{"compound": "orthorhombic TaFeSi₂(121)", "space_group": "Immm, #71", "method": "DFT (r2SCAN)", "surface energy γ [J/m²]": 2.32}